Simulation summary

Calculations on trigonal Si2SbAs3O14 in P3 with DFT-PBEsol (remark: doubtful: the cell and its end members may not have kept one structure) yield an alloy formation enthalpy from the P63/m parent compounds SiSb2O7 and SiAs2O7 of 9.892 meV per atom.